DFT results

ordered Cd0.75Zn0.25Se (Cm), (010) biaxial strain, ε = -2%; GLLB-SC; mean electron mass: 0.11 electron masses
PbBeS2 (P3m1); MACE-MPA-0 (machine-learned potential) (remark: doubtful: it relaxed to a cell whose proportions differ from the given one's by over 8%); volume: 22.6 Å³ per atom
ordered WS1.5Se0.5 (Cm), uniaxial strain ∥ [010]: -1%; PBE+D3(BJ); longest distance from Se to its first shell of neighbours: 2.540 Å; mean transverse strain: 0.204 %
Co2NiCu (R3m); EAM (force field); elastic constant C44: 57.75 GPa; Poisson's ratio (Hill average): 0.314; longitudinal speed of sound in a polycrystal: 5.302 km/s; transverse speed of sound in a polycrystal: 2.763 km/s; elastic Debye temperature: 411.0 K